Calculated properties

Calculations on the process Hf(NH)I₄(a) → Hf(HI)NI₃(a) at the Hf/N-terminated HfN(100) surface with rev-vdW-DF2 (remark: this method puts whole depositions too far uphill) yield a reaction energy at infinite separation of the adsorbed species of 1.98 eV.

With RPBE//rev-vdW-DF2, we obtain for cyclo[CH₂CH₂CH₂CH₂CH₂CH]_ads → cyclo[CH₂CH₂CH₂CH₂CHCH]_ads + H_ads at the platinum (111) surface (remark: not checked against measurements) a reaction energy at infinite separation of the adsorbed species of -0.14 eV.

Calculations on the reaction SiCl* + H* → HCl* + Si* on Si-terminated tetragonal MoSi2(112) precovered with 14.5 O per nm² (A = 1.24 nm²) with optB88-vdW//rev-vdW-DF2 (remark: not checked against measurements; the surface itself rearranges; the layer rearranges into a higher form than its reference, and a lower one may exist; the layer has a lower arrangement that the search missed; may include a further rebuilding of the surface) yield a reaction energy at infinite separation of the adsorbed species of 1.96 eV.

With RPBE//r2SCAN+rVV10, we obtain for the etch step (*Si)(*SiF)2SiF + H(g) → Si-H-Si, with the radical bridging the two atoms whose bond has parted (H• breaking the Si-Si chain bond) on F-terminated Si(110) (one F per surface Si atom) (in-plane cell area of 1.25 nm²) (remark: not checked against measurements) an energy change on forming the product from the separated reactants of -0.22 eV.

Calculations on the reaction SiH4* + I* → SiH3* + HI* on Sc/Si-terminated ScSi(010) (axes c < a < b) with RPBE//rev-vdW-DF2 (remark: not checked against measurements) yield a reaction energy at infinite separation of the adsorbed species of 2.16 eV.

Calculations on the reaction Si3H8* → SiH3SiH2SiH2* + H* on Si-terminated NiSi2(111) precovered with 1.7 PF3 per nm² (1.15 nm² cell) with optB88-vdW//rev-vdW-DF2 (remark: not checked against measurements; an adsorbed state may be short-lived) yield a reaction energy at infinite separation of the adsorbed species of -0.68 eV.

With RPBE//r2SCAN+rVV10, we obtain for the reaction CH3* + H* → CH4(g) (recombinative desorption) at two top atoms that face each other across a trough (Ga-CH3 and As-H) on otherwise bare GaAs(110) (surface supercell of 1.35 nm²) (remark: not checked against measurements) an energy change of reaction, final state = separated products of -1.08 eV, a reaction energy to the adsorbed products, before desorption of -0.94 eV and an E_des of the gaseous product of -0.15 eV.

With RPBE//rev-vdW-DF2, we obtain for the reaction Al(Me-amd)(C2H5)2* → Al(Me-amd)(C2H5)* + C2H5* on Al-terminated Ni2Al3(10-11) (Me-amd: N,N'-dimethylacetamidinate) (remark: this method puts whole depositions too far uphill) a reaction energy at infinite separation of the adsorbed species of -0.95 eV.

Calculations on the reaction Ta(NH2)(Cp)* + H* → Ta(NH2)* + CpH* on N-terminated ε-TaN(10-11) with optB88-vdW//rev-vdW-DF2 (remark: this method puts whole depositions too far uphill) yield a reaction energy at infinite separation of the adsorbed species of 1.35 eV.

With rev-vdW-DF2 on r2SCAN+rVV10 geometries, we obtain for the reaction Te-O + NH3 → Te-NH2 + H-O of one molecule with one Te-O bond in amorphous TeO2 (at one 2.03 Å bond picked as typical, with the attacked Te bonded to 4 O, and the leaving O to 2 Te at an angle of 123° to the bond) (remark: the same calculation in r2SCAN+rVV10 missed its lab check on reaction energies; a learned potential made the glass; other bonds change too; the attacked bond doesn't fully break; the search may have missed a lower form) an energy of the product minus that of the free molecule plus the empty glass of 1.53 eV.

With r2SCAN+rVV10//rev-vdW-DF2, we obtain for the reaction CH₃CH₂CH₂* → CH₃CHCH₂* + H* on Al-terminated D023-ZrAl₃(110) (remark: not checked against measurements) a reaction energy at infinite separation of the adsorbed species of 0.14 eV.

With optB88-vdW//rev-vdW-DF2, we obtain for the loss of one H atom from adsorbed CH₃NC(CH₃)NCH to the Co(0001) surface, leaving CH₃NC(CH₃)NC* and H* (remark: not checked against measurements) a reaction energy at infinite separation of the adsorbed species of -0.19 eV.

Calculations on the reaction HCOOH* → CHOH* + O* on Rh(111) precovered with 1.3 acac per nm² (1.57 nm² cell, acac: acetylacetonate) with optB88-vdW//rev-vdW-DF2 (remark: not checked against measurements) yield a reaction energy at infinite separation of the adsorbed species of 0.09 eV.

Calculations on Al(CH₃)₃* + WBr₅* → Al(CH₃)₃Br* + WBr₄* on W(110) with RPBE//rev-vdW-DF2 (remark: this method puts whole depositions too far uphill; a bond is so stretched that an adsorbate may be little more than its pieces) yield a reaction energy at infinite separation of the adsorbed species of -1.08 eV.

With optB88-vdW//rev-vdW-DF2, we obtain for the surface reaction CH₃CH₂OH_ads → CH₃CHOH_ads + H_ads on Ru(0001) with 5.9 × 10¹⁴ cm⁻² of preadsorbed CH₃ (A = 1.02 nm²) (remark: not checked against measurements) a reaction energy at infinite separation of the adsorbed species of 0.00 eV.

Calculations on the elementary step AlH(CH₃)₂* → Al(CH₃)₂* + H* on Al₃Sc(111) (Al/Sc termination, N(CH₃)₂ precoverage 4.3 nm⁻²) (A = 1.16 nm²) with r2SCAN+rVV10//rev-vdW-DF2 (remark: this method puts whole depositions too far uphill) yield a reaction energy at infinite separation of the adsorbed species of -0.26 eV.

Calculations on CHCHCCHCC* → CCHCC* + C₂H₂* on Ir(100) with optB88-vdW//rev-vdW-DF2 (remark: not checked against measurements) yield a reaction energy at infinite separation of the adsorbed species of 0.06 eV.

With rev-vdW-DF2, we obtain for the reaction Al(dmap)I2* → AlI₂* + dmap* on Al-terminated NiAl(100) (dmap: 1-dimethylamino-2-propoxide) (remark: this method puts whole depositions too far uphill; an adsorbate has partly split) a reaction energy at infinite separation of the adsorbed species of 0.04 eV.

Calculations on the reaction CHCHCH* → CHCHC* + H* on Si-terminated Mo5Si3(110) with r2SCAN+rVV10//rev-vdW-DF2 (remark: not checked against measurements) yield a reaction energy at infinite separation of the adsorbed species of 0.18 eV.

With r2SCAN on r2SCAN+rVV10 geometries, we obtain for the reaction Si-O + NH3 → Si-NH2 + H-O of one molecule with one Si-O bond in Zn₂SiO₄ (amorphous) (breaking one 1.65 Å bond picked to give a low-energy product, where the target Si has 4 bonds to O and the outgoing O has 1 to Si and 2 to Zn, the breaking one meeting the others at 119° and 123°) (remark: the same calculation in r2SCAN+rVV10 missed its lab check on reaction energies; a learned potential made the glass; other bonds change too; the search is unsure in glasses with a metal) an energy of the product minus that of the free molecule plus the empty glass of -0.07 eV.

With rev-vdW-DF2//r2SCAN+rVV10, we obtain for the etch step *TaOCl + *Cl → TaOCl2(g) (the Ta is an adatom, and takes Cl from the terrace) on Ta(110) with 3.3×10¹⁴ cm⁻² Cl adsorbed on the terrace (cell area 1.23 nm²) (remark: not checked against measurements; the open-shell product is less sure) a reaction energy with the separated products as the final state of 5.12 eV, a desorption energy (E_des) of the gas-phase product of 4.45 eV and an energy cost of releasing the gaseous product from its lowest adsorbed form found of 4.58 eV.

Calculations on the reaction Si-N + HCl → Si-Cl + H-N of one molecule with one Si-N bond in hydrogenated a-SiCN containing 21 atom % H (Si₄₆N₃₂C₂₆H₂₈ supercell) (typical-bond average, N = 3) with r2SCAN+rVV10 (remark: this method missed its lab check on reaction energies; the glass is a bond-switching model; this glass's gap and easiest reactions may be those of defects; many such bonds gave no path; at some sites the attacked bond doesn't fully break) yield an energy of the product minus that of the free molecule plus the empty glass of 0.87 eV.

With optB88-vdW//rev-vdW-DF2, we obtain for the HfSi(210) surface reaction SiH₂F* → SiH₂* + F* (Si-terminated slab, cell edges b < c < a) (remark: not checked against measurements) a reaction energy at infinite separation of the adsorbed species of -0.48 eV.

Calculations on adsorbed AlH₂Cl → adsorbed AlH₂ + adsorbed Cl on η2-CuAl(001) with Al/Cu termination, lattice axes labelled so that b < c < a with RPBE//rev-vdW-DF2 (remark: this method puts whole depositions too far uphill) yield a reaction energy at infinite separation of the adsorbed species of 0.14 eV.